compound; space group; theory; DOS within ~0.4 eV of E_F [states/eV per atom]
orthorhombic HfTa3C4; Cmmm; TM; 0.287
orthorhombic RhPtAl2; Cmmm; LAK; 0.291